Calculated properties

* HfO2 in P2_1/c, baddeleyite form, lattice parameters a < b < c, monoclinic angle β = 100°, under (011)[-100] shear stress only: r2SCAN meta-GGA bond distance r_Hf–O (bond with the largest elongation, shear strain 15.8%) 2.228 angstrom, bond distance r_Hf–O (bond with the largest elongation, shear strain 17.5%) 2.340 angstrom